[HSE06 (VASP, on relaxed structures, force limit: 0.015, mesh: 3)] B diffusion along the Si²⁺-O-Ge path with Ge on the Si⁴⁺ site (across 21, Si-O-Si bond angle 150°) in Si(001)/SiO₂ interface model B at a strain of -1.2%: energy barrier for the hop = 0 eV
[BEEF-vdW (Quantum ESPRESSO, free layers: 2, k points: 12, layers: 4)] O/Ti(1 ML)/Zr/Ti(0001) system subjected to +2% strain (remark: a layer is far from its own lattice): E_ads(O) at 1/4 ML = -6.11 eV, differential adsorption energy of oxygen on going from 1/4 to 1/2 monolayer = -5.70 eV
[kinetic Monte Carlo on BEEF-vdW (VASP)] O on Ir(111) exposed to 41 L O₂ at 255 K: Θ(O) = 0.52 ML
[r²SCAN (VASP, unrelaxed, k points: 4)] P_Ge in the amorphous layer of the a-Ti₀.₅₀(Si,Ge)0.50/Si₀.₅Ge₀.₅ contact (sample 11, site 3, neighbors: 1 Ti + 3 Ge): bulk-to-site segregation energy = -0.87 eV, change in electron barrier height (ΔΦB,n) = -0.110 eV
[r²SCAN] second variant of the Σ7(123) boundary in iridium with phosphorus occupying interstice 3: excess volume per unit area = 0.617 Å, resistance-area product = 0.707 fΩ m²
[LDA (VASP, on a learned potential's structure, mesh ang: 32)] Ru (101̄1) grain boundary with N at interstitial site 2 and C at interstitial site 3: per-defect segregation energy = -0.59 eV, grain boundary excess energy = -0.82 J/m2
[PET-MAD (a learned potential, grain ang: 18, relaxed ang: 13)] Σ13(510) grain boundary in W with S at both interstitial site 3 and the tight substitutional site, in a 2-fold supercell: per-defect segregation energy = -2.00 eV, grain boundary excess energy = 0.95 J/m2, excess volume per unit area = 0.769 Å
[r²SCAN (VASP, free layers: 2, k points: 12, layers: 4)] O/Os(1 ML)/Pt/Os(0001) system subjected to +2% strain: E_ads(O) at 1/4 ML = -3.14 eV, Φ(1/4 ML) − Φ(clean) = -0.15 eV
[LDA (CP2K, on a learned potential's structure)] a (10-12) grain boundary in Ru with C in hole 1: resistance-area product = 0.683 fΩ m²
[HSE06 (VASP, on relaxed structures, arrangements: 3, test path: True)] S hopping along Si³⁺-O-Si⁴⁺ at a Si(110)/SiO2 interface, model C (across 12: Si-O-Si 136°) at -0.1% strain: energy barrier for the hop = 0.88 eV
[HSE06 (VASP, on relaxed structures, force limit: 0.015)] N diffusing via the O-Si⁴⁺-O path in amorphous SiO₂ at a strain of +4.5% (model A, site 59, Si-O-Si bond angles of 133° and 174°): final-state energy relative to the initial state of the hop = 1.16 eV
[HSE06 (our DFT code, on a learned potential's structure, coarse mesh)] a Σ19(331) grain boundary in Rh with N in hole 1: per-defect segregation energy = -1.07 eV, grain boundary excess energy = 0.35 J/m2
[PET-MAD (a learned potential)] structure 2 of the Rh Σ11(332) boundary with one S atom per 2-fold cell occupying interstice 1: per-defect segregation energy = -2.52 eV, excess volume per unit area = 0.355 Å
[CCSD(T) (PySCF, basis: cc-pV(T+d)Z)] GeH₂ + H₃Ge–GeH₃ insertion reaction: energy barrier of the insertion reaction = 23.28 kJ mol⁻¹
[LDA (CP2K, on a learned potential's structure)] (101̄4) grain boundary in Ru with O at interstitial sites 1 and 3: resistance-area product = 0.774 fΩ m²
[BEEF-vdW (VASP)] O/Ta(1 ML)/Nb(110): E_ads(O) at 1/4 ML = -4.88 eV, differential adsorption energy of oxygen on going from 1/4 to 1/2 monolayer = -4.68 eV, adsorption energy of oxygen on increasing the coverage from 1/2 to 1 ML = -3.77 eV
[r²SCAN (VASP)] O* on Pd_ML/Pt(111) after O₂ exposure (300 L, T = 600 K): differential O adsorption energy at the final coverage = -1.45 eV, adsorption energy averaged over all adsorbed O atoms = -1.45 eV
[r²SCAN] aluminum dopant replacing silicon at film site 1, next to 2 Ti and 4 Si atoms, in sample 6 of an amorphous Ti₀.₅₀Si₀.₅₀ contact to silicon: volume increase due to the dopant = 3.25 Å^3, residual energy after dopant removal = 0.00073 eV, unsigned residual change in volume following dopant removal = 0.15 Å^3
[CCSD(T) at the basis limit] the insertion of Ga(OH) into H3Si-SiH3: energy barrier of the insertion reaction = 176.99 kJ mol⁻¹, energy of reaction = -21.45 kJ mol⁻¹, singlet–triplet gap of the inserting species = 352.09 kJ mol⁻¹
[HSE] C diffusion hop along (NH)_O–Si⁴⁺–O in Si(110)/SiO₂ interface model A at a strain of -3.5% (around site 17, ∠Si–O–Si = 135° and 117°): energy of formation relative to the atom in the silicon crystal = 3.27 eV, final-state energy relative to the initial state of the hop = 1.83 eV
[HSE06 (our DFT code)] O₂ on 1 ML Pt/Ir(111) with 3/8 ML coadsorbed oxygen (distant from the pair): E_act (O₂ diss.) = 1.08 eV, dissociative adsorption energy of O₂ = 0.72 eV, work function of the surface without the incoming O₂ = 6.43 eV
[r²SCAN] Cu Σ11(113) grain boundary with O substituted at the tight site in a 2-fold supercell: per-defect segregation energy = -0.0500 eV, grain boundary excess energy = 0.31 J/m2, excess volume per unit area = 0.691 Å
[a tunnelling model on HSE06 + SOC] Sb for Si in plane 1 (site 3, with 4 Ti and 2 Si as neighbours) at a contact of amorphous Ti0.50Si0.50 on Si, sample 7: base-10 logarithm of the contact resistivity in Ω·cm² = -8.99
[r²SCAN (VASP, on a learned potential's structure, cutoff ev: 450, mesh ang: 45)] Cu Σ11(113) grain boundary: grain boundary excess energy = 0.36 J/m2